Zn4S2SeTe [Pm] by SCAN → calculated energy band gap 1.25 eV
palladium(II) bromide [C2/c] by GW (G0W0@PBE) → calculated energy band gap 1.66 eV
3C-aluminum nitride by r2SCAN meta-GGA → calculated energy band gap 3.94 eV; vs observed: band gap 5.34 eV (zinc blende, indirect)
CdSc2Se4, sheet, two layers, turned 180°, Se over Sc by HSE03 → calculated energy band gap 1.65 eV